## orthorhombic CrCoAs2 [No. 31], (100) slab, 6.9 Å thick layer
DFT-HSE06 results
electronic DOS in a window of about ±0.4 eV centered on the Fermi energy: 0.318 states/eV per atom
spin polarization near the Fermi level: 5.82 %
largest local magnetic moment (spin contribution): 3.397 μB

## Ni2Cu3 [C2/m]
DFT-PBEsol results
electronic DOS in a window of about ±0.4 eV centered on the Fermi energy: 1.026 states/eV per atom
spin polarization near the Fermi level: -13.18 %
largest local magnetic moment (spin contribution): 0.156 μB

## Ti5Al2C3 [R-3m]
r2SCAN+SOC results
electronic DOS in a window of about ±0.4 eV centered on the Fermi energy: 0.328 states/eV per atom

## V4Pd4AgAu3 [C2]
DFT-r2SCAN results
electronic DOS in a window of about ±0.4 eV centered on the Fermi energy: 0.854 states/eV per atom
spin polarization near the Fermi level: 34.17 %
largest local magnetic moment (spin contribution): 1.478 μB

## rhombohedral AlZnBa2 [No. 160], germanium replacing aluminum, substitution level 1/7
vdW-DF2 results
electronic DOS in a window of about ±0.4 eV centered on the Fermi energy: 1.118 states/eV per atom

## monoclinic AgMgSe2O6 [No. 12], antimony replacing selenium, substitution level 1/6
r2SCAN+D3(BJ) results
remark: doubtful: the average over energy may be far from the value at the Fermi level itself, and can even change the other way
electronic DOS in a window of about ±0.4 eV centered on the Fermi energy: 0.290 states/eV per atom

## triclinic Sn2Si6C2Ge5P [No. 1], closely spaced impurity pair
AM05 results
electronic DOS in a window of about ±0.4 eV centered on the Fermi energy: 0.160 states/eV per atom

## RuIr2NiAl4 [P4mm]
DFT (LDA) results
electronic DOS in a window of about ±0.4 eV centered on the Fermi energy: 0.275 states/eV per atom

## Rh2Cu5 [P-1], neutral Cu vacancy (next to 9 Cu and 3 Rh), 28-atom cell
DFT-HSE06 results
electronic DOS in a window of about ±0.4 eV centered on the Fermi energy: 0.537 states/eV per atom

## hcp Fe, substitutional chromium, substitution level 1/36
DFT-r2SCAN results
remark: doubtful
electronic DOS in a window of about ±0.4 eV centered on the Fermi energy: 1.026 states/eV per atom
spin polarization near the Fermi level: -67.45 %
largest local magnetic moment (spin contribution): 2.836 μB

## orthorhombic La2Mg [No. 69]
TM results
electronic DOS in a window of about ±0.4 eV centered on the Fermi energy: 1.202 states/eV per atom

## Ru3Co3Ni2Al4 [P2/m]
DFT-HSE06 results
electronic DOS in a window of about ±0.4 eV centered on the Fermi energy: 0.369 states/eV per atom
spin polarization near the Fermi level: -11.11 %
largest local magnetic moment (spin contribution): 1.731 μB

## trigonal TaB2 [No. 164], nickel replacing tantalum, substitution level 1/18
DFT-PBEsol results
electronic DOS in a window of about ±0.4 eV centered on the Fermi energy: 0.271 states/eV per atom

## tetragonal Al5RhCa [No. 123]
DFT-r2SCAN results
electronic DOS in a window of about ±0.4 eV centered on the Fermi energy: 0.331 states/eV per atom

## TiCoGe [Pnma], Ga substituting for Ge, 1 in 8
BEEF-vdW results
electronic DOS in a window of about ±0.4 eV centered on the Fermi energy: 0.801 states/eV per atom

## rhombohedral ZnPd4Ti2Mg [No. 166], neutral zinc vacancy defect, supercell size: 32 atoms
DFT-PBEsol results
electronic DOS in a window of about ±0.4 eV centered on the Fermi energy: 0.863 states/eV per atom

## orthorhombic Ir2TiWO8 [No. 35]
DFT-PBEsol results
electronic DOS in a window of about ±0.4 eV centered on the Fermi energy: 0.084 states/eV per atom

## hexagonal Rh6HfSi4 [No. 187], iridium replacing rhodium (5-fold site), substitution level 1/18
DFT-HSE06 results
electronic DOS in a window of about ±0.4 eV centered on the Fermi energy: 0.269 states/eV per atom

## tetragonal Pd6ScLa [No. 123]
DFT-r2SCAN results
electronic DOS in a window of about ±0.4 eV centered on the Fermi energy: 0.408 states/eV per atom

## ScAgSn [P63mc], Cd substituting for Sn, 1 in 12
HISS results
electronic DOS in a window of about ±0.4 eV centered on the Fermi energy: 0.212 states/eV per atom

## α-Sn, substitutional tungsten, substitution level 1/32
BEEF-vdW results
remark: doubtful: a missing or small moment may come from starting with too little spin, or none
electronic DOS in a window of about ±0.4 eV centered on the Fermi energy: 0.263 states/eV per atom

## tetragonal WU2 [No. 139]
DFT-HSE06 results
electronic DOS in a window of about ±0.4 eV centered on the Fermi energy: 1.424 states/eV per atom

## cubic RuMo3 [No. 223], cobalt replacing ruthenium, 25% Co-doped
DFT-r2SCAN results
electronic DOS in a window of about ±0.4 eV centered on the Fermi energy: 0.974 states/eV per atom
spin polarization near the Fermi level: -1.06 %
total spin moment per cell: 3.214 μB
largest local magnetic moment (spin contribution): 1.781 μB

## La4PtZn3 [P4/mmm], neutral La-on-Zn antisite (14-fold site), 32-atom cell
DFT-r2SCAN results
electronic DOS in a window of about ±0.4 eV centered on the Fermi energy: 0.853 states/eV per atom